Calculated properties

Compound, Case, Method, Remark, BDE at 0 K [eV]
gas-phase dissociation SeMeBr → SeBr + CH3, -, ωB97M-V//ωB97X-D3(BJ), not checked against measurements, 2.54
gas-phase dissociation Fe(iPr-amd) → Fe + iPr-amd, "iPr-amd: N,N'-diisopropylacetamidinato", PBE0-D3(BJ)//ωB97X-D3(BJ), not checked against measurements; a ground state's spin is unsure, 2.93
the gas-phase dissociation Zn(SMe)2 → Zn(SMe) + SMe, -, B2GP-PLYP-D3(BJ)//ωB97X-D3(BJ), not checked against measurements, 3.25
gas-phase dissociation tBuOH → tBu + OH, parent molecule: tert-butanol, r2SCAN-D4//ωB97X-D3(BJ), not checked against measurements, 3.72
gas-phase dissociation GeH3(NEtMe) → GeH2(NEtMe) + H, -, B2GP-PLYP-D3(BJ)//ωB97X-D3(BJ), not checked against measurements, 3.28
cleavage of the TaF2Cl–F bond in gas-phase TaF3Cl, -, CCSD(T)//ωB97X-D3(BJ), not checked against measurements, 5.68
the gas-phase dissociation V(O)Me2 → VMe2 + O, -, ωB97M-V//ωB97X-D3(BJ), "not checked against measurements; unsure, as CCSD(T) disagrees", 6.22
bond scission in a free Mo(CO)2(NO) molecule to form Mo(CO)(NO) and CO, -, B2GP-PLYP-D3(BJ)//ωB97X-D3(BJ), not checked against measurements; spin-contaminated; a ground state's spin is unsure, 1.90
gas-phase dissociation BCl(NMe2) → BCl + NMe2, -, CCSD(T)//ωB97X-D3(BJ), not checked against measurements, 3.57
the gas-phase dissociation Hf(vinyl)Cl3 → Hf(vinyl)Cl2 + Cl, -, B2GP-PLYP-D3(BJ)//ωB97X-D3(BJ), not checked against measurements, 5.31
cleavage of the MoOI2–O bond in gas-phase MoO2I2, -, B2GP-PLYP-D3(BJ)//ωB97X-D3(BJ), not checked against measurements, 6.42
cleavage of the B(GeH3)Cl–Cl bond in gas-phase B(GeH3)Cl2, -, CCSD(T)//ωB97X-D3(BJ), not checked against measurements, 5.05
cleavage of the SiI3–F bond in gas-phase SiFI3, -, PBE0-D3(BJ)//ωB97X-D3(BJ), not checked against measurements, 5.87
gas-phase dissociation GeCl(OEt) → GeCl + OEt, -, ωB97M-V//ωB97X-D3(BJ), not checked against measurements; a structure keeps a stray imaginary mode, 3.86
the gas-phase dissociation LaCl3(NHMe2) → LaCl3 + HNMe2, -, B2GP-PLYP-D3(BJ)//ωB97X-D3(BJ), not checked against measurements, 1.55
gas-phase dissociation PH2(tBu) → PH(tBu) + H, -, CCSD(T)//ωB97X-D3(BJ), not checked against measurements, 3.45